Simulation summary

| Crystal | Space group | System | Theory | Bulk modulus [GPa] |
|---|---|---|---|---|
| PdSiSe | Pca21 | on the lattice of PdSiS | PET-MAD-S 1.6 (machine-learned potential) | 167 |
| B6P3BiSb2 | No. 156 | - | MACE-MPA-0 (machine-learned potential) | 142 |